Computed values

Compound  Case  Functional  Result
CH3 on Al/Sc-terminated Al3Sc(111) with 2.5 Me-amd nm⁻² preadsorbed  2.03 nm² cell, Me-amd: N,N'-dimethylacetamidinate  rev-vdW-DF2  minimum bond length from adsorbed-species carbon to surface aluminum 2.11 Å; minimum bond length from adsorbed-species carbon to surface scandium 2.63 Å; minimum bond length from adsorbed-species hydrogen to surface scandium 2.25 Å; maximum C–H bond distance in the adsorbate 1.11 Å
adsorbed CH2CCH on Al-terminated Ni2Al3(10-11)  -  rev-vdW-DF2  minimum bond length from adsorbed-species carbon to surface aluminum 1.97 Å; maximum C–H bond distance in the adsorbate 1.11 Å; longest C–C bond in the adsorbed species 1.43 Å
CH3CH(CH3)NCHCH3 on the (101) face of Al/Cu-terminated θ-CuAl2  -  rev-vdW-DF2  minimum bond length from adsorbed-species carbon to surface aluminum 2.08 Å; minimum bond length from adsorbed-species nitrogen to surface aluminum 1.90 Å; minimum bond length from adsorbed-species nitrogen to surface copper 2.08 Å; longest C–C bond in the adsorbed species 1.53 Å; maximum C–N bond distance in the adsorbate 1.50 Å